Computed values

With DFT-HSE06, we obtain for NaYVO4 (space group P-421m) a calculated band gap of 3.03 eV.
With HSEsol, we obtain for MgZnTe2 (space group #26) a calculated band gap of 2.51 eV.
Calculations on KSiBO4 (space group #159) with DFT-HSE06 yield a calculated band gap of 7.27 eV.
With DFT-HSE06, we obtain for Cs2InBSe6 (space group #1) a calculated band gap of 2.62 eV.
Calculations on K3SiTe3 (space group C2/m) with DFT-HSE06 yield a calculated band gap of 2.60 eV.
Calculations on KNa2BO3 (space group Pmmn) with DFT-HSE06 yield a calculated band gap of 4.68 eV.
With DFT-HSE06, we obtain for BaCa2F6 (space group #193) a calculated band gap of 8.67 eV.
With DFT-r2SCAN, we obtain for NaAlTe2 (space group P-4m2) a calculated band gap of 1.53 eV.
Calculations on LiMgAlF6 (space group #149) with DFT-HSE06 yield a calculated band gap of 10.05 eV.
Calculations on CrO(SO4) (space group #15) with r2SCAN+U yield a calculated band gap of 0.00 eV.
Calculations on CCl4 (space group I-42m) with r2SCAN+rVV10 yield a calculated band gap of 4.42 eV.
Calculations on CsMn2Bi2 (space group C2/m) with DFT-r2SCAN yield a calculated band gap of 0.00 eV.
Calculations on CaPb2Br6 (space group #166) with DFT-HSE06 yield a calculated band gap of 3.52 eV.
With r2SCAN+U, we obtain for FeAlTiO5 (space group #36) a calculated band gap of 2.72 eV.
With DFT-HSE06, we obtain for Ce4BiO4Cl (space group Cmmm) a calculated band gap of 1.89 eV.
Calculations on CsVO2 (space group I-42d) with r2SCAN+U+rVV10 yield a calculated band gap of 0.29 eV.